Computed values

## slab model of the tetragonal HfO2 (001) surface (P42/nmc, free-standing, 6 cation layers), top and bottom surfaces each with 1 × (3 O removed, 2 N put in their place) per 25 Å² in-plane cell, indices in the 3.6 × 3.6 × 5.2 Å basis
HSE06 on r2SCAN+rVV10 geometries results
remark: not checked against measurements; the film left that phase as it relaxed, and what it became depends on the search; the bare film is only metastable
energy to replace 3 O of the bare film with 2 N, using NH3 and producing H2O (negative if favored): 4.665 eV

## 4H-SiC (No. 186), complex of Si-site B and Si-site B, 4H polytype, charge 0, C1 symmetry, local vibrational mode: the highest of 4, mainly a stretch of C-B
r2SCAN meta-GGA results
remark: may lie within the host's longitudinal optical band
fractional contribution to the mode's kinetic energy from the defect boron atom whose nearest carbon neighbour is closer: 0.42
kinetic energy fraction of the mode localized on a C neighbor at 1.60 Å from the defect B: 0.38
kinetic energy fraction of the mode localized on a C neighbor at 1.72 Å from the defect B: 0.03
kinetic energy fraction of the mode localized on a C neighbor at 1.71 Å from the defect B: 0.03
inclination to the crystallographic c axis of the motion of whichever defect B is nearer to its closest C: 60 °

## amorphous SiO2 slab bearing 4.1 OH per square nanometer of surface, band of the scissor of CH2 bonded to two C (mixed with the antisymmetric deformation of CH3 bonded to C; one mode per cell) at the reacting site after the step O-H* + O-Si(nPr)Cl2* → (O)2Si(nPr)Cl* + HCl (earlier: Si(nPr)Cl3 binds at O-H and loses Cl as HCl), in-plane cell area of 1.5 nm²
r2SCAN+rVV10 results
remark: not checked against measurements; one small patch, and a learned potential made the glass; the product may have lower forms
IR band intensity per simulation cell (electric field along the surface normal): 0.5 km/mol

## CH3CH(CH3)OH adsorbed on the Ru(0001) surface precovered with 5.9 × 10^14 Cl atoms/cm², in-plane cell area 1.02 nm²
optB88-vdW//rev-vdW-DF2 results
remark: the same calculation in rev-vdW-DF2 missed its lab check on clean surfaces
chemisorption or physisorption energy (negative if bound): -1.15 eV
change in adsorption energy relative to the clean surface (positive = weaker binding): -0.19 eV

## hydroxylated monoclinic ZrO2(-111), with 4.5 bridging OH per nm², O atom (bonded to 2 H, and to Zr of the surface; donating an H bond to O) of intact adsorbed H2O, coverage 0.75 per nm²
HSE06 ΔSCF on r2SCAN+rVV10 geometries results
remark: its lab check passed, but had no case like this; a bond of the surface opens
O 1s BE (vs. E_vac of the adsorbate-free surface, one-point calibration to experiment): 537.60 eV
XPS chemical shift of O 1s from the substrate component: 2.97 eV

## wurtzite GaN (No. 186), complex of Ga-site Li and N-site S, charge +1, spin 1, about Cs symmetry, nucleus: Ga with 4 N at 1.93 to 1.94 Å, 1.94 Å from the atom with the most spin, mean of 4 alike
DD-PBE0 on HSE06 geometries results
remark: the isotropic part lacks core polarization
isotropic hf interaction constant a of ⁶⁹Ga: -49.1 MHz
anisotropic part (A∥ − a_iso)/2 of the ⁶⁹Ga hyperfine interaction: 0.67 MHz

## wurtzite AlN (No. 186), complex of N-site S and Al-site Ti, most favourable atomic arrangement for each defect charge
r2SCAN meta-GGA results
remark: not checked against measurements
lowest eigenvalue of the elastic dipole tensor in charge state +1, with the Fermi level at the VBM (positive for lattice expansion): 19.4 eV
elastic dipole P_mid (intermediate eigenvalue, positive for outward expansion of the crystal), charge +1, E_F = VBM: 21.4 eV
maximum eigenvalue of the elastic dipole tensor P_ij for q = +1 and E_F = E_VBM (positive = expansive): 21.8 eV